Calculations on a (100) slab of Ca11Al14O32 in C2, No. 5 with r2SCAN (remark: perhaps lowered by a distortion) yield a surface energy of 1.69 J/m².

Calculations on a (001) slab of Na4WO5 in P-1, No. 2 with r2SCAN yield a surface energy of 0.66 J/m².

Calculations on a (0001) slab of Mg3Ag4Ga in R-3m, No. 166 with r2SCAN yield a surface energy of 0.98 J/m².

Calculations on a (010) slab of Ag2HgSnSeS3 in Cm, No. 8 with r2SCAN+rVV10 (remark: perhaps lowered by a distortion) yield a surface energy of 0.48 J/m².

With r2SCAN, we obtain for a (010) slab of α-SrTa2O6 a surface energy of 1.06 J/m².

Calculations on a (100) slab of Tb3InC in Pm-3m, No. 221 with r2SCAN yield a surface energy of 1.20 J/m².

Calculations on a (110) slab of alpha-Mg3As2 with r2SCAN+rVV10 yield a surface energy of 0.85 J/m².

Calculations on a (10-10) slab of Ti3GaC2 MAX phase with r2SCAN yield a surface energy of 2.10 J/m².